## Al substituting for N in free-standing single-layer h-BN
hybrid DFT (HSE06) results
remark: a further charge may be stable
thermodynamically stable charge state with the Fermi level at mid-gap: 0.00 e
maximum stable defect charge q_max: 1 e
smallest stable q (signed): -1 e

## interstitial S inside the layer in free-standing monolayer WS2 (2H) under 2% biaxial tension
hybrid DFT (HSE06) results
remark: the carrier is lower when delocalised; the same atoms are lower as another defect; one charge is never the lowest in HSE06 (negative U); such values missed their lab check
ε(-/0) − E_v: 2.38 eV
E_c − ε(-/0): -0.51 eV
defect level ε(0/-1) with respect to the vacuum level: -3.64 eV

## adsorbed Ir atom on Zn-covered Ir(111) (Zn coverage 9.7 nm⁻²), supercell area of 1.03 nm²
RPBE//rev-vdW-DF2 results
remark: the same calculation in rev-vdW-DF2 missed its lab check on clean surfaces
formation energy relative to the Ir bulk phase: 0.82 eV
change in adsorption energy relative to the clean surface (positive = weaker binding): -0.90 eV

## pristine Ru(0001), inhibitor layer of pentanenitrile (bound by BuCN → C5H8N* + ½ H2), surface cell area 1.57 nm²
rev-vdW-DF2//r2SCAN+rVV10 results
remark: r2SCAN+rVV10 missed its lab check on layers' densities and losses
incremental reaction energy per molecule from 0 to 0.6 molecules per nm²: -1.51 eV
incremental reaction energy per molecule from 0.6 to 1.3 molecules per nm²: -1.39 eV
incremental reaction energy per molecule from 1.3 to 1.9 molecules per nm²: -1.17 eV
incremental reaction energy per molecule from 1.9 to 2.5 molecules per nm²: -0.89 eV
incremental reaction energy per molecule from 2.5 to 3.2 molecules per nm²: 0.57 eV

## TS2 of Si-N scission by HCl(aq) (silicon nitride modeled as the cluster Si(OH)3-NHSiH3), 3 further explicit waters, etchant at 1 mol/L, its parts already together, associative path; at this point: Si-N breaks
B3LYP-D4/C-PCM results
distance between the central Si and the leaving N: 2.490 angstrom
absolute value of the imaginary frequency: 145 cm-1

## Pd in place of one Si atom in the top plane of the Si-terminated C54-TiSi2(111) surface, axes a < b < c
r2SCAN+rVV10 on rescaled rev-vdW-DF2 geometries results
remark: the same calculation in rev-vdW-DF2 missed its lab check on pure metals; the clean surface is partly reconstructed; metastable, as the impurity lies lower away from the site
substitution energy of Pd for Si relative to bulk Pd and bulk Si: 0.49 eV
energy of segregation from the corresponding site 4.4 Å deep to this site (negative if favorable): -0.25 eV

## ordered Hf0.5Zr0.5O2 (Pc, No. 7), aluminum incorporated on the hafnium sublattice, polar orthorhombic phase, Hf and Zr in alternate (001) planes, charge +1, spin 1, about C1 symmetry, nucleus: Al with 5 O at 1.84 to 1.94 Å, part of the defect, 1.94 Å from the atom with the most spin
DD-PBE0 on HSE06 geometries results
remark: a lower, rearranged state exists
²⁷Al quadrupolar coupling constant: 4.62 MHz
Voronoi spin population of the atom: -0.009 electrons

## the gas-phase dissociative electron attachment e⁻ + TeF5 → TeF4 + F⁻
CCSD(T)//ωB97X-D3(BJ) results
remark: not checked against measurements
thermochemical threshold E_th(0 K): -1.62 eV

## SiH3/Cu(111), supercell area of 0.9 nm²
RPBE//rev-vdW-DF2 results
remark: at best metastable in rev-vdW-DF2
mean reaction energy per adsorbate for forming the adlayer from SiH4(g) and H2(g), at 8.9 nm⁻²: 0.71 eV

## HfO2 in the tetragonal P42/nmc structure with Al replacing 6.25% of the cations, charge-balanced by vacancies on 1.56% of the O sites, film constrained in plane to the (001) net of the polar phase, biaxially strained by -3%, own lowest-energy orientation, alloy modeled by one Hf30Al2O63 SQS
DFT (LDA) results
remark: the same calculation in r2SCAN+rVV10 missed its lab check; the tetragonal cell is distorted, and is tetragonal only on average
energy referenced to the polar Pca21 film: -5.6 meV per formula unit

## OH-terminated amorphous TiO2 (4.1 OH nm⁻²), reaction [C2H5O]* + Ru(EtCp)2 → EtCp* + [C2H5O]Ru(EtCp) (Ru(EtCp)2 = bis(ethylcyclopentadienyl)ruthenium) at a full inhibitor layer of ethanol (bound by EtOH + OH* → C2H5O* + H2O; 4.1 per nm²), less one molecule per cell,, supercell area 1.46 nm², p_gas = 10 Pa
transition-state theory on r2SCAN+rVV10 results
remark: not checked against measurements; from a constrained structure, not a true saddle; one patch of a glass that a learned potential made; the constraint may raise the top; the products lie above the transition state; with estimated vibrations
lg(A/s⁻¹) for the forward reaction of the adsorbed reactant, T = 250 °C: 12.7
log10[k(250 °C)/s⁻¹] for the adsorbed precursor state reacting: -12.5

## amorphous InGaZnO4 quenched at 270 K/ps, O atom (bonded to 2 Ga and 1 Zn; 2.63 Å from the defect) at interstitial H (charge +1; as a hydroxyl; nearest metals Ga at 2.3 Å, Zn at 2.5 Å, Zn at 2.6 Å, Ga at 2.6 Å and Zn at 2.8 Å)
DFT (r2SCAN) results
remark: not checked against measurements; a learned potential made the glass; includes a lasting rearrangement of the glass; without the cell's charged background, about 0.2 eV higher per unit of positive charge; with the core hole its sign may differ
O 1s BE shift (initial state only) vs. mean O BE of the defect-free film: 0.14 eV
defect-induced initial-state shift in the O 1s binding energy of the same atom: 0.21 eV